## CrVS3 in P21/m
DFT-r2SCAN results
net moment: 0.00 μB per atom

## Ta2V3Ga in R-3m
DFT-r2SCAN results
states at the Fermi level: 0.99 per eV per atom